Calculated properties

Q: What does DFT (r2SCAN) give for Al4Zn5 in No. 139?
A: The elongation of the equilibrium shape is 1, the flatness of the equilibrium shape is 1.01, the mean surface energy of the equilibrium shape is 0.743 J/m², the formation energy of a 5 nm particle is 0.133 eV per atom and the sphericity of the equilibrium shape is 0.91.

Q: What does learned potential, on a structure that it relaxed and DFT didn't give for the (010) surface of NdRh2As in Cmcm?
A: The adsorption energy of CO by a learned potential, on a structure that it relaxed and DFT didn't is -1.83 eV.